{"formula": "F-43m boron arsenide (110)/P2_1/m vanadium pentoxide (001) stack", "xc": "r2SCAN+rVV10", "W_sep [J/m²]": 0.94, "shortest film–substrate distance [Å]": 1.39, "dipole-induced potential shift at the interface [eV]": -2.09}
{"formula": "Pd2As/6H-SiC(000-1) interface", "xc": "r2SCAN with HSE06 band edges", "remark": "this method failed its lab check", "n-SBH [eV]": 0.78, "p-SBH [eV]": 2.13}
{"formula": "YGe on GaSb(110)", "xc": "r2SCAN with HSE06 band edges", "remark": "this method failed its lab check", "n-SBH [eV]": 0.35, "p-SBH [eV]": 0.19}
{"formula": "junction between LaAl0.25Sc0.75O3 and potassium tantalate, coherently strained to (001)-oriented SrTiO3", "xc": "a dielectric-dependent hybrid + spin-orbit coupling", "remark": "this method failed a lab check: barrier for electrons", "conduction band lineup (second layer measured from the first layer) [eV]": -2.719}
{"formula": "Y-for-Ti substitution at the C49-TiSi2(131)//Si(111) interface", "case": "1.3×10¹⁴/cm²", "xc": "HSE06", "remark": "an idealized interface; the same calculation in r2SCAN failed its lab check", "relative energy of the impurity substituting for Ti in the first C49-TiSi2 atomic layer, referenced to the main interface site [eV]": 0.00, "impurity energy on the titanium sublattice deep inside C49-TiSi2, measured from the main interface site [eV]": 1.61}
{"formula": "junction between sodium antimonate and strontium titanate, coherently strained to (001)-oriented SrTiO3", "xc": "a dielectric-dependent hybrid + spin-orbit coupling", "valence band lineup (first layer measured from the second layer) [eV]": -1.084, "calculated band gap of the first layer [eV]": 3.315, "calculated band gap of the second layer [eV]": 3.447}
{"formula": "yttrium antimonide/3C-SiC(100) interface", "xc": "r²SCAN", "specific interfacial energy [J/m²]": 2.08}
{"formula": "cobalt aluminide (110) coating on zinc oxide (10−10) (wurtzite type)", "xc": "r2SCAN+rVV10 with HSE06 band edges", "n-SBH [eV]": -0.02}